According to GGA-PBEsol, InAuNi2 (space group P4/mmm) has a bulk modulus of 171 GPa.
At the optPBE-vdW level, WSeTe (space group C2/m) (-2% isotropic strain within the (100) plane) shows a volume of 25 Å³/atom.
According to GGA-PBEsol, InLiSSe (space group I2_12_12_1) has a calculated band gap of 1.9 eV.
At the LDA level, Ca4AsSeSCl (space group I-4m2) (under uniaxial strain of -0.5% in the [100] direction) shows a volume of 24 Å³/atom.
According to r²SCAN, ordered Cs0.5Rb0.5CaAs0.5Sb0.5 (space group P4mm) has a lowest optical phonon at the zone centre (negative if imaginary) of 40.76 cm⁻¹, a mean electronic relative permittivity of 5.424, a long-wavelength refractive index (mean over directions) of 2.329 and a birefringence (extraordinary less ordinary index) of -0.100.
According to vdW-DF-cx, PtS2Cl2 (space group C2/m) (+2.4% strain along the [010] axis, no transverse cell relaxation) has an energy relative to the unstrained cell of 4.716 meV/atom and a uniaxial stress, positive in tension of 3.009 GPa.
According to rVV10, Ge2Sc2Se5 (space group R3m) (remark: without LO-TO splitting) has a highest zone-center phonon frequency of 271 cm-1.
At the GGA-PBEsol level, ZnAuCsTe2 (space group Cmme) shows a hole mass (harmonic mean over directions) of 0.489 m_e, a shear modulus (Hill average) of 4.97 GPa, a Young's modulus (Hill average) of 13.72 GPa, a highest zone-centre vibration of the computed cell of 193.7 cm⁻¹, a Poisson's ratio (Hill average) of 0.380 and a longitudinal speed of sound in a polycrystal of 1.991 km/s.
According to HSE, CaPdAl6 (space group P4/mmm) (-2.4% biaxial strain in the (001) plane) has a calculated band gap of 0.0 eV.
According to LDA, Zn2BeCaS4 (space group P3m1) has a volume of 20 Å³/atom.
According to r2SCAN+rVV10, CoC2N2S2 (space group C2/m) (under 1 GPa) (remark: without LO-TO splitting) has a highest zone-center phonon frequency of 2178 cm-1.
According to LDA, CdI2-type NiO2 (+1.2% shear, axes [1-100] and [0001]) (remark: doubtful: it relaxed to a cell whose proportions differ from the given one's by over 8%; without LO-TO splitting) has a highest zone-center phonon frequency of 660 cm-1.